Crystal	System	Theory	Isotropic HFCC for ¹³C [MHz]	¹³C anisotropic hyperfine parameter b (A∥ = a + 2b) [MHz]	Local spin population from Voronoi analysis [electrons]
4H-silicon carbide	Ga–B complex (Ga_{Si}–B_{C}), 4H polytype, charge -1, spin 1/2, on the hexagonal site of Si and the quasi-cubic site of C, about Cs symmetry, nucleus: C with 3 Si at 1.85 to 1.86 Å and 1 Ga at 1.98 Å, 3.28 Å from the atom with the most spin, mean of 2 alike	PBEsol on HSE06 geometries	6.85	5.95	0.056
cubic diamond (carbon)	substitutional Be (Be_{C}), charge 0, spin 1, about Cs symmetry, nucleus: C with 3 C at 1.50 to 1.51 Å and 1 Be at 1.74 Å, with the most spin, mean of 2 alike	DD-PBE0 on HSE06 geometries	34.0	20.9	0.339